Calculated properties

Rh grown at 3 ML/s on Rh(100) held at 680 K was studied in PBE hop and exchange barriers with kinetic Monte Carlo, where its atoms swapped into the seed equals 0.0 %.

Pd grown at 0.5 ML/s on Pd(100) held at 445 K was studied in PBE hop and exchange barriers with kinetic Monte Carlo, where its atoms swapped into the seed equals 0.0 %.

Ag on Ag(100), at 207 K and 0.001 ML/s was studied in PBE hop and exchange barriers with kinetic Monte Carlo, where its atoms swapped into the seed equals 0.0 %.

Within PBE hop and exchange barriers with kinetic Monte Carlo, the Rh(100) surface kept at 340 K and dosed with palladium at 0.001 ML/s is found to have an atoms swapped into the seed of 0.0 %.

Within PBE hop and exchange barriers with kinetic Monte Carlo, Al on Al(100) at −2% strain, at 270 K and 0.05 ML/s is found to have an atoms swapped into the seed of 0.0 %.

Within PBE hop and exchange barriers with kinetic Monte Carlo, Cu grown at 4 ML/s on Cu(100) held at 400 K is found to have an atoms swapped into the seed of 0.0 %.

the Au overlayer formed on −2%-strained Pd(100) at T = 370 K and F = 3 ML s⁻¹ was studied in PBE hop and exchange barriers with kinetic Monte Carlo, where its atoms swapped into the seed equals 0.0 %.